First-principles data

Cu2ZnSiTe2Se2 in C2, (001) surface, ending in half a plane of Zn over Te; DFT-r2SCAN; surface energy per unit area 0.5 J/m²